1. tetragonal Ti4Al5 (I4/mmm), (110) facet, 6.1 Å film: GGA-PBEsol vacuum work function 4.43 eV
2. tetragonal Hf2CN (P4/nmm), (100) facet, 4.8 Å film: r2SCAN+SOC vacuum work function 3.43 eV
3. trigonal SnGeTe3 (P-31m), nanosheet, 3 layers: r2SCAN+rVV10 vacuum work function 4.91 eV
4. tetragonal MgY8S4 (I4/m), (101) facet, 7.3 Å film: HSE vacuum work function 3.08 eV
5. rhombohedral CoAuSn4 (R-3m), (11-20) facet, 13.4 Å film: HSE vacuum work function 4.40 eV
6. monoclinic VHf2NbC4 (C2/m), (010) facet, 6.3 Å film: r²SCAN vacuum work function 3.54 eV
7. O3-CoO2, nanosheet, 4 layers: r²SCAN vacuum work function 8.02 eV
8. monoclinic Sr3Mg2Al4 (C2/m), (010) facet, 9.6 Å film: BEEF-vdW vacuum work function 3.44 eV